the gas-phase dissociation TaF3 → TaF2 + F; ωB97M-V//ωB97X-D3(BJ) (remark: not checked against measurements; a ground state's spin is unsure); D_0: 6.70 eV
reaction RuCl(CO)4(g) → Ru(CO)4(g) + Cl(g); r²SCAN-D4//ωB97X-D3(BJ) (remark: not checked against measurements); D_0: 2.89 eV
cleavage of the AlH–CF3 bond in gas-phase AlH(CF3); ωB97M-V//ωB97X-D3(BJ) (remark: not checked against measurements); D_0: 1.81 eV
the gas-phase dissociation Ta(OMe)4 → Ta(OMe)3 + OCH3; ωB97M-V//ωB97X-D3(BJ) (remark: not checked against measurements); D_0: 3.72 eV
the gas-phase dissociation MnH2 → MnH + H; ωB97M-V//ωB97X-D3(BJ) (remark: not checked against measurements; a ground state's spin is unsure); D_0: 3.07 eV
gas-phase dissociation BCl(NEtMe) → BCl + NEtMe; B2GP-PLYP-D3(BJ)//ωB97X-D3(BJ) (remark: not checked against measurements); D_0: 3.76 eV
gas-phase dissociation Te(OH)(OiPr) → Te(OH) + OiPr; PBE0-D3(BJ)//ωB97X-D3(BJ) (remark: not checked against measurements); D_0: 2.32 eV
gas-phase dissociation GaMe2(CH2tBu) → GaMe(CH2tBu) + CH3; r²SCAN-D4//ωB97X-D3(BJ) (remark: not checked against measurements); D_0: 2.95 eV
reaction RuCl2Br(g) → RuClBr(g) + Cl(g); B2GP-PLYP-D3(BJ)//ωB97X-D3(BJ) (remark: not checked against measurements); D_0: 2.53 eV
cleavage of the Ge(NH2)–NH2 bond in gas-phase Ge(NH2)2; PBE0-D3(BJ)//ωB97X-D3(BJ) (remark: not checked against measurements); D_0: 3.50 eV
gas-phase dissociation SbHMe2 → SbHMe + CH3; PBE0-D3(BJ)//ωB97X-D3(BJ) (remark: not checked against measurements); D_0: 2.41 eV
reaction VOCl2(g) → VOCl(g) + Cl(g); PBE0-D3(BJ)//ωB97X-D3(BJ) (remark: not checked against measurements); D_0: 4.01 eV
the gas-phase dissociation TiCpMe2 → TiCpMe + CH3; CCSD(T)//ωB97X-D3(BJ) (remark: not checked against measurements); D_0: 2.59 eV
gas-phase dissociation SnEt2Cl → SnEt2 + Cl; r²SCAN-D4//ωB97X-D3(BJ) (remark: not checked against measurements); D_0: 3.28 eV
gas-phase dissociation Ru(allyl)(CO)2 → Ru(allyl)(CO) + CO; r²SCAN-D4//ωB97X-D3(BJ) (remark: not checked against measurements); D_0: 2.31 eV
the gas-phase dissociation MoH → Mo + H; r²SCAN-D4//ωB97X-D3(BJ) (remark: not checked against measurements); D_0: 2.30 eV